Simulation summary

* HfSn2SiO8 (Pmmm), -2% biaxial strain in the (001) plane: PBE mean electron effective mass 0.31 m_e
* TiTaAl2 (C2/m): r2SCAN formation energy -0.38 eV/atom
* Pt4Ni4Ge3Ti5 (Pm): MACE-MPA-0 (machine-learned potential) shear modulus (Hill average) 37.51 GPa, Young's modulus (Hill average) 103.3 GPa, Poisson's ratio (Hill average) 0.378, longitudinal speed of sound in a polycrystal 4.273 km/s, transverse speed of sound in a polycrystal 1.894 km/s, elastic Debye temperature 260.3 K
* TaTiN2 (P-6): PBEsol formation energy -1.51 eV/atom
* LaTiAl4 (P6/mmm): r2SCAN+SOC computed band gap 0.00 eV
* Sr2HfTiO6 (I4/m), +2% uniaxial strain along [110], other dimensions held: PBE energy relative to the unstrained cell 4.138 meV/atom, uniaxial stress, positive in tension 5.286 GPa
* AuCu (P-6m2): PBE+D3(BJ) computed band gap 0.00 eV
* hcp aluminum (P63/mmc), started as hcp: PBEsol density of states within about 0.2 eV of the Fermi level 0.410 states/eV per atom, mean Fermi velocity 15.03 10⁵ m/s, shear modulus (Hill average) 23.03 GPa, Young's modulus (Hill average) 63.01 GPa, energy relative to the fcc structure 36.21 meV/atom; vs observed: Al (Fm-3m): shear modulus = 26.2 GPa (high purity, annealed), Young's modulus = 70.6 GPa